Simulation summary

| formula | space group | case | theory | volume [Å³ per atom] |
|---|---|---|---|---|
| VNi3Se4 | P-42m, no. 111 | -1% biaxial strain in the (001) plane | HSEsol | 17.7 |